Simulation summary

Formula  Symmetry  System  Theory  Substitutional energy [eV]
PdSi3P4  I-42m  Bi substituting for Si (site 2 of 2), 1 in 12  PBEsol  1.70